Simulation summary

Calculations on KNbTeO6 in Pnma with r²SCAN, of the electrons alone, at long wavelengths yield a refractive index of 1.982 and a birefringence of 0.183. With r²SCAN+rVV10, we obtain for CaCu2P2 in I4/mmm a formation energy of -0.7 eV per atom. With HSE06+D3, we obtain for In3AsSe3 in P3m1 a calculated band gap of 1.0 eV. With DFT-PBEsol, we obtain for SrRhPb3 in P-6m2 a magnetic moment of 0.0 μB per atom.